{"compound": "trigonal RbCsTeF6", "space_group": "P3, trigonal", "system": "neutral lithium interstitial, simulation box of 27 atoms", "method": "DFT (PBEsol)", "net magnetic moment of the simulation cell (spin only) [Bohr magnetons]": 1, "largest single-site spin moment (m_max) [Bohr magnetons]": 0.193}
{"compound": "tetragonal In2CuAsSe2(1 0 0) slab", "space_group": "I-4m2, tetragonal", "system": "slab thickness = 8.4 Å", "method": "hybrid DFT (HSE06)", "calculated Eg^dir [eV]": 0.836}
{"compound": "tetragonal uranium oxyselenide(1 0 0) slab", "space_group": "P4/nmm, tetragonal", "system": "slab thickness = 7.6 Å", "method": "DFT (PBEsol)", "largest single-site spin moment (m_max) [Bohr magnetons]": 1.739}
{"compound": "Ta3Nb2Fe", "space_group": "Cmmm", "system": "neutral Ta vacancy (next to 2 Fe, 6 Nb and 6 Ta), 24-atom cell", "method": "DFT (r2SCAN)", "density of states within about 0.4 eV of the Fermi energy [states/eV per atom]": 1.079, "electron spin polarization in an energy window around EF [%]": 3.55, "net magnetic moment of the simulation cell (spin only) [Bohr magnetons]": 3.313, "largest single-site spin moment (m_max) [Bohr magnetons]": 2.291}
{"compound": "orthorhombic NbTaHf2O8", "space_group": "Cmm2, orthorhombic", "system": "neutral oxygen vacancy defect (site 3 of 4), 24-atom cell, μi = μi(pure element)", "method": "DFT (PBEsol)", "E_form [eV]": 6.13}
{"compound": "orthorhombic Ga5Cu2Ba", "space_group": "Immm, orthorhombic", "method": "PET-OMat-S (machine-learned potential)", "formation energy per atom [eV/atom]": -0.27}
{"compound": "hexagonal SnMn(10-11) slab", "space_group": "P6/mmm, hexagonal", "system": "slab thickness = 4.2 Å", "method": "hybrid DFT (HSE06)", "remark": "doubtful: it includes the strain energy of another functional's geometry", "surface energy γ [J m-2]": 0.71}
{"compound": "cubic GaZnScCa(1 1 0) slab", "space_group": "F-43m, cubic", "system": "slab thickness = 7.3 Å", "method": "hybrid DFT (HSE06)", "density of states within about 0.2 eV of the Fermi energy [states/eV per atom]": 0.454}
{"compound": "tetragonal Ir3Ti2Ca", "space_group": "P4/mmm, tetragonal", "system": "neutral calcium vacancy defect, 54-atom cell, μi = μi(pure element)", "method": "DFT (PBEsol)", "remark": "doubtful", "E_form [eV]": 2.11}
{"compound": "orthorhombic Mn5B3", "space_group": "Fmmm, orthorhombic", "system": "neutral boron vacancy defect (10-fold site), 32-atom host supercell, Mn-rich regime", "method": "DFT (r2SCAN)", "E_form [eV]": 1.90}
{"compound": "tetragonal Al2Ga2In3As7", "space_group": "I-4m2, tetragonal", "system": "silicon at the aluminum position, 1 out of 4", "method": "DFT (r2SCAN)", "cell parameter a [angstrom]": 4.150, "length of lattice vector c [angstrom]": 40.93, "⟨d⟩ from the doped site to its 4 NNs [angstrom]": 2.428, "change in average atomic volume [%]": 0.178}
{"compound": "tetragonal Pt8Te(0 0 1) slab", "space_group": "I4/mmm, tetragonal", "system": "slab thickness = 4.0 Å", "method": "DFT (PBEsol)", "electron work function [eV]": 5.43}
{"compound": "monoclinic Ti7HfN8", "space_group": "C2/m, monoclinic", "system": "oxygen at the nitrogen position (site 2 of 4), x_O = 12.5%", "method": "DFT (PBEsol)", "density of states within about 0.4 eV of the Fermi energy [states/eV per atom]": 0.411}
{"compound": "monoclinic La6P5S", "space_group": "C2/m, monoclinic", "system": "hafnium at the lanthanum position (site 2 of 2), 1 out of 18", "method": "r2SCAN+SOC", "remark": "doubtful", "density of states within about 0.4 eV of the Fermi energy [states/eV per atom]": 0.241}
{"compound": "rhombohedral Al3InAs2Sb2", "space_group": "R3m, rhombohedral", "method": "DFT (LDA)", "me* [mₑ]": 0.05}
{"compound": "Ta4WCr", "space_group": "P4/mmm", "system": "(110) surface, 9.0 Å film", "method": "DFT (r2SCAN)", "electron work function [eV]": 4.76}
{"compound": "tetragonal ZnIrMg4", "space_group": "I4/m, tetragonal", "system": "silver at the iridium position, 1 out of 10", "method": "optB88-vdW", "density of states within about 0.4 eV of the Fermi energy [states/eV per atom]": 0.408}
{"compound": "monoclinic In2RbCsBr4", "space_group": "C2, monoclinic", "method": "DFT (PBEsol)", "formation energy per atom [eV/atom]": -1.27}
{"compound": "cubic Zn2Zr3O", "space_group": "P4132, cubic", "method": "MACE-MPA-0 (machine-learned potential)", "polycrystalline longitudinal elastic wave velocity vl [km/s]": 5.429, "vt (polycrystal) [km/s]": 2.940, "Debye temperature (elastic) [K]": 383.2}
{"compound": "La3GeS2", "space_group": "Immm", "method": "rMS-RPBEl", "remark": "doubtful: it includes the strain energy of another functional's geometry", "formation energy per atom [eV/atom]": -1.76}
{"compound": "orthorhombic Al8CuRu3(0 1 0) slab", "space_group": "Immm, orthorhombic", "system": "slab thickness = 4.2 Å", "method": "HISS", "calculated bandgap energy [eV]": 0.00}
{"compound": "tetragonal In2Pd(1 0 0) slab", "space_group": "I4/mcm, tetragonal", "system": "slab thickness = 6.5 Å", "method": "hybrid DFT (HSE06)", "remark": "doubtful: it includes the strain energy of another functional's geometry", "surface energy γ [J m-2]": 0.88}
{"compound": "orthorhombic InBiSe3(1 0 0) slab", "space_group": "Pnma, orthorhombic", "system": "slab thickness = 9.8 Å", "method": "GAM", "calculated Eg^dir [eV]": 1.003}
{"compound": "hcp cobalt", "space_group": "P63/mmc, hexagonal", "system": "substitutional hafnium, 1 out of 36", "method": "DFT (LDA)", "remark": "doubtful: it includes the strain energy of another functional's geometry", "energy of substitution [eV]": -0.06}
{"compound": "NaCl-type strontium sulfide", "system": "neutral strontium vacancy defect, 32-atom host supercell, S-rich regime", "method": "MACE-MPA-0 (machine-learned potential)", "E_form [eV]": 0.75}
{"compound": "monoclinic Pd4WHf3Si4", "space_group": "Pm, monoclinic", "method": "hybrid DFT (HSE06)", "density of states within about 0.4 eV of the Fermi energy [states/eV per atom]": 0.335}
{"compound": "Ba2PtAs2", "space_group": "C2/m", "system": "(010) surface, 8.5 Å film", "method": "vdW-DF3-opt1", "remark": "doubtful: it includes the strain energy of another functional's geometry", "surface energy γ [J m-2]": 0.85}
{"compound": "monoclinic Mo2TaSe6", "space_group": "Cm, monoclinic", "system": "freestanding sheet, layer number N = 1", "method": "r2SCAN+D3(BJ)", "average nearest-neighbor distance [angstrom]": 2.539, "geometric thickness (center to center of the outermost atoms) [angstrom]": 3.335, "cell parameter a [angstrom]": 3.370, "b [angstrom]": 17.50}
{"compound": "hexagonal Zn3CuAu2Sc3(10-10) slab", "space_group": "P-62m, hexagonal", "system": "slab thickness = 6.1 Å", "method": "hybrid DFT (HSE06)", "density of states within about 0.2 eV of the Fermi energy [states/eV per atom]": 0.636}
{"compound": "tetragonal PdCo2Si2(1 0 0) slab", "space_group": "P4/mbm, tetragonal", "system": "slab thickness = 13.2 Å", "method": "DFT (PBEsol)", "surface energy γ [J m-2]": 2.49}
{"compound": "Ti2Sn3Se10", "space_group": "C2/m", "system": "sheet, 1 layer", "method": "HSE06+D3(BJ)", "electron work function [eV]": 6.11}
{"compound": "orthorhombic Au2ZnMgRb2Te4", "space_group": "C222, orthorhombic", "method": "DFT (PBEsol)", "me* [mₑ]": 0.22}